DFT results

compound, system, theory, remark, "solute segregation energy, referenced to a substitutional site in bulk RhAl (negative values favour segregation) [eV]"
Zr substituting for Al at the Σ3 (112)[1-10] symmetric tilt grain boundary in RhAl with the CsCl structure, "substituting on the most open Al site, one solute atom per 0.87 nm²", r2SCAN, not checked against measurements, -0.66